{"formula": "Ga6Ni2Co3Rh", "sg": "#139", "case": "in the unit cell of RhCo3Ni2Al6", "xc": "PBEsol", "bulk modulus K [GPa]": 205}
{"formula": "AlNaSiSe4", "sg": "#82", "xc": "DSH", "calculated VBM–CBM gap [eV]": 4.7}